Computed values

LDA predicts that Co<sub>2</sub>La<sub>3</sub> (R-3) (using the La<sub>3</sub>Ir<sub>2</sub> cell parameters) has a near-Fermi-level density of states (DOS, window half-width ≈ 0.4 eV) of 1.076 states/eV per atom. PBE+rVV10L predicts that Mo<sub>2</sub>WTaSi<sub>8</sub> (Cmm2) (pressurized to 1.5 GPa) has a near-Fermi-level density of states (DOS, window half-width ≈ 0.4 eV) of 0.239 states/eV per atom. MS2 gives Al<sub>3</sub>In<sub>3</sub>N<sub>4</sub>P<sub>2</sub> (P3m1) (pressurized to 9 GPa) a near-Fermi-level density of states (DOS, window half-width ≈ 0.4 eV) of 0.075 states/eV per atom. AM05 predicts that spinel Ni<sub>2</sub>ZnO<sub>4</sub> (AFM stacking of FM (001) layers) has a near-Fermi-level density of states (DOS, window half-width ≈ 0.4 eV) of 0.637 states/eV per atom and a largest single-site spin moment (m<sub>max</sub>) of 0.679 μ_B. PBEsol gives In<sub>4</sub>AgNi<sub>6</sub>Pd (Pmm2) (under biaxial strain of +1.5% in the (001) plane) a near-Fermi-level density of states (DOS, window half-width ≈ 0.4 eV) of 0.780 states/eV per atom. r2SCAN gives TiV<sub>2</sub>HfSi<sub>8</sub> (Cm) (under biaxial strain of +1% in the (001) plane) a near-Fermi-level density of states (DOS, window half-width ≈ 0.4 eV) of 0.430 states/eV per atom, a strain energy per atom of 2.062 meV per atom and a mean in-plane stress (negative in compression) of 2.290 GPa. PBE+D3(BJ) predicts that MoTaS<sub>4</sub> (P-3m1) has a near-Fermi-level density of states (DOS, window half-width ≈ 0.4 eV) of 0.316 states/eV per atom. PBEsol gives Chevrel-phase PbMo<sub>6</sub>S<sub>8</sub> (under biaxial strain of +2.4% in the (0001) plane) (remark: doubtful) a near-Fermi-level density of states (DOS, window half-width ≈ 0.4 eV) of 0.504 states/eV per atom.